Relaxed structures from a DFT study of these cases:
- interstitial N in Ru (P63/mmc)
- interstitial N next to a vacancy of Ru in Ru (P63/mmc)

They can include metastable forms and reference structures, such as a clean host or a free molecule. Learned potentials proposed many of the starting structures, and made any amorphous part.

A periodic cell (NRu215), relaxed in r2SCAN:
216
Lattice="12.1703 -7.0265 0 0 -14.0531 0 0 0 -17.0541" pbc="T T T"
N 10.896 -18.782 -16.956
Ru 8.077 -17.155 -15.961
Ru 1.346 -14.819 -15.986
Ru 4.06 -14.836 -15.988
Ru 6.759 -14.832 -15.988
Ru 9.471 -14.842 -15.986
Ru 12.165 -14.832 -15.985
Ru 2.689 -12.493 -15.986
Ru 5.381 -12.488 -15.987
Ru 8.112 -12.49 -15.987
Ru 10.817 -12.488 -15.986
Ru 6.758 -10.161 -15.987
Ru 1.393 -10.133 -15.966
Ru 4.066 -10.147 -15.989
Ru 9.469 -10.133 -15.989
Ru 10.824 -7.85 -15.966
Ru 2.692 -7.818 -15.989
Ru 5.406 -7.808 -15.986
Ru 8.109 -7.803 -15.985
Ru 1.36 -5.457 -15.987
Ru 4.054 -5.464 -15.987
Ru 6.771 -5.465 -15.986
Ru 0.003 -3.132 -15.989
Ru 2.687 -3.1 -15.987
Ru 5.407 -3.122 -15.988
Ru 10.853 -17.089 -15.946
Ru 9.408 -5.539 -15.946
Ru 2.707 -15.611 -13.856
Ru 5.41 -15.615 -13.854
Ru 1.314 -13.25 -13.865
Ru 4.055 -13.276 -13.856
Ru 6.753 -13.269 -13.858
Ru 9.464 -13.272 -13.856
Ru 2.704 -10.935 -13.861
Ru 5.407 -10.93 -13.852
Ru 8.113 -10.93 -13.857
Ru 10.816 -10.928 -13.852
Ru 4.054 -8.587 -13.852
Ru 6.757 -8.592 -13.854
Ru 0.001 -6.24 -13.854
Ru 2.704 -6.245 -13.857
Ru 5.408 -6.244 -13.856
Ru 1.351 -3.902 -13.852
Ru 4.05 -3.899 -13.858
Ru 0.004 -1.558 -13.861
Ru 10.844 -20.301 -13.844
Ru 9.472 -17.96 -13.836
Ru 8.109 -15.609 -13.846
Ru 10.816 -15.598 -13.835
Ru 0.014 -10.952 -13.844
Ru 1.352 -8.579 -13.845
Ru 9.458 -8.592 -13.845
Ru 8.098 -6.253 -13.835
Ru 6.754 -3.902 -13.846
Ru 12.169 -19.517 -11.735
Ru 8.111 -17.175 -11.725
Ru 10.822 -17.174 -11.727
Ru 1.352 -14.826 -11.73
Ru 4.055 -14.833 -11.728
Ru 6.758 -14.831 -11.721
Ru 9.461 -14.829 -11.718
Ru 2.698 -12.496 -11.73
Ru 5.406 -12.491 -11.724
Ru 8.112 -12.492 -11.724
Ru 10.817 -12.49 -11.722
Ru 6.759 -10.15 -11.722
Ru 9.464 -10.15 -11.723
Ru 1.349 -10.149 -11.728
Ru 4.056 -10.15 -11.727
Ru 0.003 -7.802 -11.719
Ru 2.704 -7.806 -11.723
Ru 5.407 -7.807 -11.722
Ru 8.111 -7.812 -11.719
Ru 10.816 -7.804 -11.728
Ru 1.352 -5.463 -11.722
Ru 4.056 -5.464 -11.724
Ru 6.755 -5.463 -11.718
Ru 9.466 -5.47 -11.727
Ru 0 -3.122 -11.727
Ru 2.702 -3.12 -11.724
Ru 5.405 -3.121 -11.721
Ru 6.762 -17.955 -9.592
Ru 9.468 -17.958 -9.602
Ru 5.407 -15.613 -9.592
Ru 8.113 -15.616 -9.592
Ru 10.817 -15.614 -9.592
Ru 1.35 -13.271 -9.595
Ru 4.055 -13.272 -9.593
Ru 6.76 -13.273 -9.592
Ru 9.466 -13.271 -9.59
Ru -0.001 -10.93 -9.594
Ru 2.703 -10.931 -9.605
Ru 5.408 -10.931 -9.594
Ru 8.113 -10.93 -9.592
Ru 10.818 -10.929 -9.593
Ru 1.353 -8.588 -9.591
Ru 4.056 -8.589 -9.593
Ru 6.759 -8.588 -9.59
Ru 9.467 -8.589 -9.591
Ru -0.001 -6.244 -9.59
Ru 2.704 -6.245 -9.592
Ru 5.408 -6.247 -9.59
Ru 8.113 -6.245 -9.592
Ru 10.818 -6.245 -9.594
Ru 1.353 -3.902 -9.594
Ru 4.057 -3.902 -9.592
Ru 0 -1.559 -9.605
Ru 2.703 -1.56 -9.593
Ru 9.468 -19.518 -7.458
Ru 8.118 -17.178 -7.462
Ru 10.819 -17.178 -7.458
Ru 1.353 -14.833 -7.46
Ru 4.058 -14.834 -7.462
Ru 6.762 -14.835 -7.462
Ru 9.467 -14.834 -7.46
Ru -0.001 -12.491 -7.463
Ru 2.704 -12.493 -7.46
Ru 5.408 -12.493 -7.462
Ru 8.113 -12.492 -7.461
Ru 10.819 -12.49 -7.461
Ru 1.353 -10.151 -7.463
Ru 4.056 -10.151 -7.464
Ru 6.761 -10.15 -7.461
Ru 9.466 -10.15 -7.462
Ru 0 -7.806 -7.462
Ru 2.705 -7.808 -7.462
Ru 5.408 -7.809 -7.461
Ru 8.113 -7.808 -7.462
Ru 10.82 -7.807 -7.463
Ru 1.353 -5.464 -7.461
Ru 4.057 -5.465 -7.461
Ru 6.762 -5.466 -7.46
Ru 0.001 -3.121 -7.464
Ru 2.705 -3.122 -7.462
Ru 5.41 -3.122 -7.462
Ru 9.468 -17.958 -5.317
Ru 5.411 -15.615 -5.329
Ru 8.114 -15.614 -5.332
Ru 10.82 -15.613 -5.335
Ru 1.357 -13.275 -5.33
Ru 4.059 -13.273 -5.33
Ru 6.762 -13.275 -5.33
Ru 9.467 -13.272 -5.33
Ru 0.006 -10.93 -5.326
Ru 2.709 -10.934 -5.332
Ru 5.411 -10.932 -5.33
Ru 8.114 -10.932 -5.331
Ru 10.82 -10.93 -5.329
Ru 1.356 -8.584 -5.335
Ru 4.058 -8.59 -5.329
Ru 6.761 -8.59 -5.331
Ru 9.465 -8.593 -5.335
Ru 10.821 -6.251 -5.326
Ru 0.002 -6.244 -5.331
Ru 2.707 -6.245 -5.331
Ru 5.409 -6.247 -5.33
Ru 8.113 -6.248 -5.335
Ru 1.354 -3.904 -5.33
Ru 4.059 -3.903 -5.33
Ru 6.761 -3.905 -5.332
Ru 0.006 -1.564 -5.332
Ru 2.706 -1.563 -5.33
Ru 8.113 -17.176 -3.212
Ru 10.825 -17.173 -3.209
Ru 4.058 -14.835 -3.196
Ru 6.765 -14.835 -3.195
Ru 9.465 -14.832 -3.204
Ru 0.011 -12.498 -3.208
Ru 2.707 -12.493 -3.198
Ru 5.411 -12.493 -3.199
Ru 8.115 -12.494 -3.197
Ru 10.819 -12.492 -3.199
Ru 4.06 -10.153 -3.196
Ru 6.763 -10.152 -3.199
Ru 9.465 -10.15 -3.197
Ru 1.369 -10.144 -3.222
Ru 0.004 -7.803 -3.204
Ru 2.705 -7.806 -3.197
Ru 5.41 -7.808 -3.199
Ru 8.112 -7.813 -3.204
Ru 10.822 -7.824 -3.222
Ru 1.356 -5.466 -3.199
Ru 4.06 -5.465 -3.197
Ru 6.759 -5.466 -3.204
Ru 9.467 -5.473 -3.209
Ru 0.005 -3.124 -3.196
Ru 2.706 -3.124 -3.199
Ru 5.412 -3.126 -3.195
Ru 1.354 -0.782 -3.198
Ru 6.776 -17.957 -1.063
Ru 2.708 -15.614 -1.066
Ru 5.41 -15.615 -1.069
Ru 8.121 -15.627 -1.063
Ru 10.821 -15.571 -1.084
Ru 1.357 -13.275 -1.074
Ru 4.059 -13.276 -1.066
Ru 6.758 -13.265 -1.063
Ru 9.465 -13.272 -1.064
Ru 0.083 -10.911 -1.077
Ru 2.695 -10.931 -1.058
Ru 5.413 -10.935 -1.07
Ru 8.11 -10.935 -1.064
Ru 10.818 -10.932 -1.069
Ru 1.348 -8.598 -1.07
Ru 4.058 -8.587 -1.069
Ru 6.76 -8.595 -1.066
Ru 9.472 -8.579 -1.07
Ru 12.166 -8.579 -1.058
Ru 8.078 -6.27 -1.084
Ru 10.843 -6.328 -1.077
Ru 0.006 -6.241 -1.066
Ru 2.707 -6.24 -1.064
Ru 5.409 -6.245 -1.064
Ru 1.358 -3.905 -1.07
Ru 4.049 -3.905 -1.063
Ru 9.429 -17.935 -1.047

A periodic cell (NRu215), relaxed in r2SCAN:
216
Lattice="12.1703 -7.0265 0 0 -14.0531 0 0 0 -17.0541" pbc="T T T"
N 0 -12.492 -17.052
Ru 8.103 -17.17 -15.983
Ru 10.806 -17.158 -15.967
Ru 9.478 -14.855 -15.986
Ru 4.062 -14.837 -15.987
Ru 6.763 -14.832 -15.987
Ru 2.726 -12.49 -15.967
Ru 5.384 -12.492 -15.986
Ru 8.114 -12.492 -15.986
Ru 10.815 -12.491 -15.987
Ru 6.762 -10.152 -15.987
Ru 1.364 -10.132 -15.967
Ru 4.067 -10.143 -15.983
Ru 9.478 -10.128 -15.986
Ru 0 -7.802 -15.987
Ru 2.692 -7.829 -15.986
Ru 5.407 -7.805 -15.987
Ru 8.109 -7.81 -15.987
Ru 10.809 -7.827 -15.967
Ru 1.355 -5.465 -15.987
Ru 4.057 -5.465 -15.986
Ru 6.786 -5.465 -15.986
Ru 9.444 -5.463 -15.967
Ru 0 -3.135 -15.983
Ru 2.692 -3.101 -15.986
Ru 5.408 -3.125 -15.987
Ru 1.362 -0.8 -15.967
Ru 10.842 -20.285 -13.855
Ru 9.47 -17.959 -13.861
Ru 5.413 -15.617 -13.855
Ru 1.328 -13.258 -13.855
Ru 6.759 -13.27 -13.858
Ru 9.465 -13.275 -13.858
Ru 0 -10.958 -13.855
Ru 2.7 -10.932 -13.861
Ru 8.117 -10.93 -13.858
Ru 6.757 -8.59 -13.855
Ru 0 -6.241 -13.855
Ru 2.705 -6.249 -13.858
Ru 5.411 -6.244 -13.858
Ru 4.054 -3.903 -13.858
Ru 0 -1.557 -13.861
Ru 2.711 -15.615 -13.85
Ru 8.113 -15.615 -13.849
Ru 10.821 -15.609 -13.85
Ru 4.06 -13.278 -13.85
Ru 5.409 -10.929 -13.849
Ru 10.819 -10.931 -13.849
Ru 1.35 -8.582 -13.85
Ru 4.058 -8.588 -13.849
Ru 9.459 -8.589 -13.85
Ru 8.11 -6.251 -13.85
Ru 1.352 -3.904 -13.849
Ru 6.761 -3.903 -13.849
Ru 8.114 -17.176 -11.725
Ru 10.823 -17.178 -11.727
Ru 1.353 -14.828 -11.727
Ru 4.056 -14.834 -11.727
Ru 6.761 -14.833 -11.722
Ru 9.465 -14.834 -11.724
Ru 0 -12.492 -11.744
Ru 2.7 -12.495 -11.727
Ru 5.41 -12.491 -11.724
Ru 8.114 -12.492 -11.724
Ru 10.817 -12.492 -11.722
Ru 1.347 -10.152 -11.727
Ru 9.466 -10.15 -11.724
Ru 4.056 -10.15 -11.725
Ru 6.762 -10.15 -11.722
Ru 0 -7.808 -11.727
Ru 2.705 -7.807 -11.724
Ru 5.409 -7.806 -11.722
Ru 8.114 -7.807 -11.727
Ru 10.817 -7.802 -11.727
Ru 1.353 -5.466 -11.722
Ru 4.057 -5.465 -11.724
Ru 6.761 -5.464 -11.724
Ru 9.47 -5.469 -11.727
Ru 0 -3.122 -11.725
Ru 2.704 -3.124 -11.724
Ru 5.408 -3.123 -11.722
Ru 9.468 -17.958 -9.606
Ru 5.409 -15.615 -9.593
Ru 8.114 -15.615 -9.593
Ru 10.817 -15.615 -9.593
Ru 1.352 -13.272 -9.588
Ru 4.057 -13.272 -9.593
Ru 6.761 -13.273 -9.592
Ru 9.467 -13.272 -9.592
Ru 0 -10.93 -9.588
Ru 2.703 -10.931 -9.606
Ru 5.409 -10.931 -9.593
Ru 8.113 -10.929 -9.592
Ru 10.818 -10.929 -9.593
Ru 1.353 -8.588 -9.593
Ru 4.056 -8.588 -9.593
Ru 6.761 -8.588 -9.593
Ru 9.466 -8.589 -9.593
Ru 0 -6.245 -9.593
Ru 2.704 -6.246 -9.592
Ru 5.409 -6.247 -9.592
Ru 8.113 -6.245 -9.593
Ru 10.818 -6.246 -9.588
Ru 1.353 -3.903 -9.593
Ru 4.057 -3.903 -9.592
Ru 6.762 -3.904 -9.593
Ru 0 -1.559 -9.606
Ru 2.704 -1.562 -9.593
Ru 8.114 -17.176 -7.465
Ru 10.818 -17.174 -7.457
Ru 4.057 -14.834 -7.462
Ru 6.761 -14.834 -7.46
Ru 9.466 -14.834 -7.461
Ru 0 -12.492 -7.478
Ru 2.706 -12.492 -7.457
Ru 5.409 -12.492 -7.461
Ru 8.114 -12.492 -7.461
Ru 10.818 -12.491 -7.46
Ru 1.353 -10.148 -7.457
Ru 4.057 -10.149 -7.465
Ru 6.761 -10.149 -7.46
Ru 9.465 -10.149 -7.461
Ru 0 -7.807 -7.462
Ru 2.704 -7.807 -7.461
Ru 5.409 -7.808 -7.46
Ru 8.113 -7.807 -7.462
Ru 10.817 -7.808 -7.457
Ru 1.352 -5.465 -7.46
Ru 4.057 -5.465 -7.461
Ru 6.761 -5.466 -7.461
Ru 9.464 -5.466 -7.457
Ru 0 -3.123 -7.465
Ru 2.705 -3.123 -7.461
Ru 5.409 -3.123 -7.46
Ru 1.354 -0.782 -7.457
Ru 9.466 -17.957 -5.344
Ru 5.409 -15.615 -5.33
Ru 8.113 -15.615 -5.328
Ru 10.817 -15.615 -5.329
Ru 1.357 -13.275 -5.335
Ru 4.057 -13.271 -5.329
Ru 6.762 -13.273 -5.328
Ru 9.466 -13.272 -5.328
Ru 0 -10.925 -5.335
Ru 2.705 -10.93 -5.344
Ru 5.409 -10.93 -5.328
Ru 8.113 -10.93 -5.328
Ru 10.819 -10.93 -5.328
Ru 1.353 -8.589 -5.329
Ru 4.057 -8.589 -5.328
Ru 6.761 -8.588 -5.33
Ru 9.467 -8.589 -5.329
Ru 0 -6.246 -5.33
Ru 2.705 -6.245 -5.328
Ru 5.409 -6.246 -5.328
Ru 8.114 -6.245 -5.329
Ru 10.813 -6.249 -5.335
Ru 1.352 -3.904 -5.328
Ru 4.057 -3.904 -5.328
Ru 6.762 -3.903 -5.328
Ru 0 -1.562 -5.344
Ru 2.703 -1.562 -5.329
Ru 9.464 -19.514 -3.194
Ru 8.113 -17.176 -3.201
Ru 10.814 -17.177 -3.194
Ru 4.056 -14.833 -3.202
Ru 6.761 -14.833 -3.197
Ru 9.466 -14.833 -3.198
Ru 0 -12.492 -3.242
Ru 2.706 -12.487 -3.194
Ru 5.409 -12.492 -3.198
Ru 8.114 -12.492 -3.196
Ru 10.818 -12.493 -3.197
Ru 1.357 -10.15 -3.194
Ru 4.057 -10.149 -3.201
Ru 6.762 -10.149 -3.197
Ru 9.466 -10.15 -3.198
Ru 0 -7.808 -3.202
Ru 2.705 -7.807 -3.198
Ru 5.41 -7.806 -3.197
Ru 8.114 -7.807 -3.202
Ru 10.821 -7.811 -3.194
Ru 1.353 -5.466 -3.197
Ru 4.057 -5.465 -3.196
Ru 6.761 -5.465 -3.198
Ru 0 -3.123 -3.201
Ru 2.705 -3.123 -3.198
Ru 5.408 -3.123 -3.197
Ru 1.349 -0.784 -3.194
Ru 6.763 -17.956 -1.068
Ru 9.451 -17.948 -1.051
Ru 2.705 -15.612 -1.066
Ru 5.41 -15.615 -1.067
Ru 8.114 -15.616 -1.068
Ru 10.82 -15.615 -1.066
Ru 1.388 -13.293 -1.073
Ru 4.055 -13.274 -1.066
Ru 6.764 -13.268 -1.062
Ru 9.461 -13.272 -1.062
Ru 0 -10.889 -1.073
Ru 2.719 -10.922 -1.051
Ru 5.407 -10.929 -1.068
Ru 8.116 -10.934 -1.062
Ru 10.82 -10.929 -1.068
Ru 1.35 -8.589 -1.066
Ru 4.057 -8.59 -1.068
Ru 6.761 -8.588 -1.067
Ru 9.465 -8.586 -1.066
Ru 10.783 -6.266 -1.073
Ru 0 -6.245 -1.067
Ru 2.709 -6.246 -1.062
Ru 5.407 -6.242 -1.062
Ru 8.115 -6.247 -1.066
Ru 1.351 -3.903 -1.068
Ru 4.054 -3.908 -1.062
Ru 0 -1.579 -1.051
